formula & symmetry & system & theory & remark & result & expt. \\
\hline
PdPS & P2$_1$3 & (001) slab, 5.8 Å thick & rMS-RPBEl & doubtful: it includes the strain energy of another functional's geometry & surface formation energy 0.28 J/m^2 & - \\
ordered Zr$_{0.6}$Ti$_{0.4}$N & I4/mmm & - & PET-OMat-S (machine-learned potential) & - & mean atomic volume 11.3 Å3/atom & - \\
Br5IIr2 & P1 & - & rVV10 & - & modulus of rigidity (Hill average) 12.19 GPa; VRH Young's modulus 31.66 GPa; highest phonon frequency at q = 0 for the cell used in the calculation 205.8 1/cm; formation energy referenced to the C2/m phases of IrI$_3$ and IrBr$_3$ 4.480 meV/atom; isotropic Poisson ratio (VRH) 0.299 & - \\
TiB & Pnma & Ga$_{B}$, doped with 12.5% gallium & HSE06 hybrid DFT & - & average DOS within approximately ±0.4 eV of the Fermi level 0.333 states/eV per atom & - \\
IrAu8 & I4/mmm & (110) surface, 6.1 Å film & HSE06 hybrid DFT & - & theoretical electronic band gap 0.00 eV & - \\
FeZn$_2$ & Cmcm & (110) slab, 10.2 Å thick & DFT (PBEsol) & - & average DOS within approximately ±0.2 eV of the Fermi level 0.471 states/eV per atom; highest spin moment of any atom 2.413 μB & - \\
TiRh$_3$ & - & (111)-cut slab, ca. 13 Å thick & r²SCAN-L & - & average DOS within approximately ±0.2 eV of the Fermi level 0.999 states/eV per atom & - \\
CsRb$_2$Na$_{15}$As$_6$ & P31m & - & DFT-LDA & - & R(589 nm) 35.34 %; refractive index at 589 nm 2.985; k at 589 nm 1.608; refractive index at 193 nm 0.653; k at 193 nm 1.184 & - \\
FeRhNi6 & P4/mmm & Ru substituting for Fe, 1 in 4 & SevenNet-0 (machine-learned potential) & - & energy of substitution 0.61 eV & - \\
Zr$_3$S$_3$Se$_2$Te & Cm & 2D sheet, 1L & r²SCAN+D3(BJ) & - & cleaving energy 0.32 J/m^2 & - \\
La$_5$Ag$_4$Cu & P4/mmm & (101) slab, 3.6 Å thick & DFT (PBEsol) & - & theoretical electronic band gap 0.00 eV & - \\
CdZnTe2 & P1 & neutral Zn vacancy (site 2 of 4), 32-atom cell, from the pure elements & r2SCAN meta-GGA & - & E$_f$ 2.67 eV & - \\
SnZnTe$_2$ & P6$_3$mc & - & HSE06+D3(BJ) & - & theoretical electronic band gap 0.58 eV & - \\
Cu$_4$Hg$_2$Ge$_2$Te$_7$S & P1 & - & r2SCAN meta-GGA & - & heat of formation -0.16 eV per atom & - \\
NbVMo$_2$ & Fm$\bar{3}$m & Vac$_{Nb}^{×}$, supercell of 32 atoms & HSE06 hybrid DFT & - & average DOS within approximately ±0.4 eV of the Fermi level 0.613 states/eV per atom & - \\
pyrite-type PbO$_2$ & Pa$\bar{3}$ & (110) slab, 3.8 Å thick & HSE06 hybrid DFT & - & theoretical electronic band gap 1.94 eV & bulk PbO2 (β, P42/mnm): optical gap 1.7 eV \\
Ir$_3$Rh & Pm$\bar{3}$m & (111) slab, 4.4 Å thick & r²SCAN+SOC & - & work function 5.38 eV & - \\
Ir & - & (0001)-cut slab, t ≈ 13 Å, outermost Ir atoms replaced with Pt & DFT (PBEsol) & - & average DOS within approximately ±0.2 eV of the Fermi level 1.227 states/eV per atom & - \\
Y$_2$Te$_3$ & Fddd & (001) slab, 6.4 Å thick & HSE06 hybrid DFT & - & VBM depth below vacuum 5.22 eV & - \\
Ca$_4$Pd$_3$Cu & Pmm2 & - & r2SCAN meta-GGA & - & average DOS within approximately ±0.4 eV of the Fermi level 0.341 states/eV per atom & - \\
Hg2SiS4 & I-42m & (101) surface, 5.0 Å film & DFT-LDA & - & conduction band minimum below the vacuum level 4.33 eV & - \\
zircon (ZrSiO$_4$) & - & Rh$_{Si}$, site fraction 1/6 & r²SCAN+D3(BJ)-ATM & - & energy of substitution 9.79 eV & - \\
Au$_5$Ag$_4$Zn & P4/mmm & (101) slab, 11.4 Å thick & SevenNet-0 (machine-learned potential) & - & surface formation energy 0.82 J/m^2 & - \\
Sr$_2$Au$_3$Ga$_4$Sb & C222 & Si$_{Ga}$ (site 2 of 3), site fraction 1/12 & DFT (PBEsol) & doubtful: the k-mesh, or the interpolation on it, may be too coarse & unit-cell parameter a 6.291 Å; b lattice parameter 6.320 Å & - \\